Computed values

[PBE+D3(BJ)] Ga6P3Sb2As [C2], (100) surface plane, 12.3 Å thick layer (remark: doubtful: it includes the strain energy of another functional's geometry): surface energy = 0.77 J/m²
[vdW-DF] WNbS3Se [P3m1], neutral Vac_S (site 1 of 3), 24-atom simulation cell, with respect to the elemental phases (remark: doubtful: it includes the strain energy of another functional's geometry): formation energy = 3.12 eV
[r2SCAN] Si2C3 [I-4m2], neutral Vac_C (site 4 of 4), 50-atom supercell: mean outward shift of the defect site's first shell of neighbours = -0.075 Å, largest shift of a host atom = 0.223 Å
[r2SCAN] TiZrHfN3 [Imm2], (010) surface plane, 8.9 Å thick layer (remark: doubtful: it includes the strain energy of another functional's geometry): surface energy = 1.57 J/m²
[LDA] Co2MoB4 [Immm], (100) surface plane, 6.0 Å thick layer: surface energy = 3.60 J/m²
[PBEsol] PdNiGeSi [P21/m]: density of states within about 0.4 eV of the Fermi level = 0.337 states/eV per atom
[PBE] ordered Mg0.5Zn0.5O [Cm], neutral Vac_Mg (site 3 of 4), 32-atom simulation cell, with respect to the elemental phases: formation energy = 7.89 eV
[B3LYP] ZrSiC2 [P63mc], Sc_Zr, (0001) biaxial strain ε∥ = +1% (ordered-cell indexing), 25% Sc: calculated widest gap near the Fermi level = 1.085 eV, calculated gap between filled and empty levels = 0.570 eV, net spin moment of the cell = 1 μB, largest spin moment on one atom = 0.395 μB
[WC] potassium germanium iodide (KGeI3) [R3m]: volume = 39.5 Å³ per atom
[r2SCAN] Nb4C3Si [P63/mmc]: lattice constant a = 3.193 Å, lattice constant c = 22.79 Å
[PBEsol] Ti2Ta3C5 [C2/m], Nb_Ta (site 1 of 2), doped with 11.1% niobium: density of states within about 0.4 eV of the Fermi level = 0.298 states/eV per atom
[PBE+D3(BJ)] ordered WS0.75Se1.25 [P3m1]: lattice constant a = 3.231 Å, lattice constant c = 25.05 Å
[r2SCAN+rVV10] ordered NbW0.5Mo0.5Se4 [Pmm2], neutral He_i, 24-atom supercell: density of states within about 0.4 eV of the Fermi level = 0.409 states/eV per atom
[PBE+D3(BJ)] niobium diselenide (NbSe2) [R-3m], sheet, 3 monolayers: cleavage energy = 0.58 J/m²
[PBEsol] Ti3CN2 [Immm], (010) surface plane, 4.2 Å thick layer: surface energy = 1.74 J/m²
[AM05] Al5In2P7 [Cm], neutral Vac_In (site 1 of 2), 42-atom simulation cell, with respect to the elemental phases (remark: doubtful: it includes the strain energy of another functional's geometry): formation energy = 4.02 eV
[PBEsol] CaMgO2 [R-3m]: lattice constant a = 3.184 Å, lattice constant c = 15.62 Å
[r2SCAN] AlRu2Ta [P4/mmm]: calculated band gap = 0.00 eV
[r2SCAN] O3-type sodium chromium disulfide [R-3m], P_S, doped with 12.5% phosphorus: calculated widest gap near the Fermi level = 0.781 eV, calculated gap between filled and empty levels = 0.093 eV
[rev-vdW-DF2] NiTeSe [P3m1], neutral Vac_Te, 27-atom supercell: density of states within about 0.4 eV of the Fermi level = 0.581 states/eV per atom
[HSE03] Sb2Se2Te [R3m] (remark: doubtful: the step to a band edge, which was taken from another method's bands, may not hold here): calculated band gap = 0.24 eV
[PBEsol] hexagonal Laves phase Mg2Ca: density = 1.777 g/cm³, mean distance to the nearest neighbour = 3.229 Å, lattice constant a = 6.191 Å, lattice constant c = 9.986 Å, mean distance from Ca to its 16 nearest neighbours = 3.653 Å [measured: a = 6.23 Å (hP12)]
[PBEsol] MgCaO4 [P21/c], neutral Ca_Mg, 24-atom supercell: calculated widest gap near the Fermi level = 3.302 eV, calculated gap between filled and empty levels = 3.302 eV
[PBE+D3(BJ)] InGaSb2 [P3m1], (11-20) surface, 8.9 Å film (remark: doubtful: it includes the strain energy of another functional's geometry): surface energy = 0.50 J/m²